Computed values

| formula | functional | remark | result |
|---|---|---|---|
| Y₂O₃(110)/SrTiO₃(110) interface | r2SCAN+rVV10 with HSE06 band edges | - | VBO (Y₂O₃ − SrTiO₃) 0.506 eV; CBO (Y₂O₃ − SrTiO₃) 2.85 eV |
| BeO(10-10)/RbYS₂(10-14) interface | r2SCAN+rVV10 with HSE06 band edges | - | VBO (BeO − RbYS₂) -2.62 eV; CBO (BeO − RbYS₂) 3.75 eV |
| Pm-3m SrTiO3(110) on P63/mmc CuScO2(11-22), fit 3 | r2SCAN+rVV10 with HSE06 band edges | - | VBO (SrTiO₃ − CuScO₂) -1.34 eV; CBO (SrTiO₃ − CuScO₂) -1.65 eV |
| CaSnF₆(01-12)/SiC(111)B [F-43m] interface | r2SCAN+rVV10 with HSE06 band edges | - | VBO (CaSnF₆ − SiC) -3.68 eV; CBO (CaSnF₆ − SiC) 2.06 eV |
| SrF₂(110)/Zn₂SnO₄(001) [spinel (100)] interface | r2SCAN+rVV10 with HSE06 band edges | - | VBO (SrF₂ − Zn₂SnO₄) -2.64 eV; CBO (SrF₂ − Zn₂SnO₄) 3.62 eV |
| P63/mmc BN(0001) on R-3c Ga2O3(0001) | r2SCAN+rVV10 with HSE06 band edges | - | VBO (BN − Ga₂O₃) -0.0412 eV; CBO (BN − Ga₂O₃) 0.841 eV |
| Fm-3m K2Te(110) on P-43m Cu3NbSe4(110) | r2SCAN+rVV10 with HSE06 band edges | - | VBO (K₂Te − Cu₃NbSe₄) 0.103 eV; CBO (K₂Te − Cu₃NbSe₄) 0.736 eV |
| SrS(100)/GaSb(100) interface | r2SCAN+rVV10 with HSE06 band edges | - | VBO (SrS − GaSb) -2.58 eV; CBO (SrS − GaSb) 0.221 eV |
| InGaAs₂(112) [zincblende (110)]/RbDyO₂(0001) interface | r2SCAN+rVV10 with HSE06 band edges | 4f levels left out | VBO (InGaAs₂ − RbDyO₂) -0.271 eV; CBO (InGaAs₂ − RbDyO₂) -4.75 eV |
| TiO₂(101) [P4₂/mnm]/CaAl₄O₇(100) interface | r2SCAN+rVV10 with HSE06 band edges | - | VBO (TiO₂ − CaAl₄O₇) 0.429 eV; CBO (TiO₂ − CaAl₄O₇) -2.08 eV |
| GaAs(110)/hexagonal MoS₂(0001) interface | r2SCAN+rVV10 with HSE06 band edges | - | VBO (GaAs − MoS₂) 0.470 eV; CBO (GaAs − MoS₂) 0.330 eV |
| InP(110)/CdSnP₂(110) interface | r2SCAN+rVV10 with HSE06 band edges | - | VBO (InP − CdSnP₂) -0.0377 eV; CBO (InP − CdSnP₂) 0.145 eV |